| compound | case | method | remark | surface excess stress per side of the slab, parallel to the 5.27 Å cell axis (negative if compressive) [N/m] | excess stress per surface transverse to the 5.27 Å cell edge (positive values tensile) [N/m] | unsigned excess shear stress τ per film face along the cell's 5.27 Å side [N/m] |
|---|---|---|---|---|---|---|
| polar o-phase (Pca21) ZrO2 (011) film with 8 layers of metal ions and vacuum on both sides | polar c axis, coverage of 3 NH3 per 38 Å² on each face | r²SCAN+rVV10 | not checked against measurements; includes the effect of the field from its faces' net charge; it may have no barrier to the lower form; only metastable | -1.68 | -1.09 | 0.16 |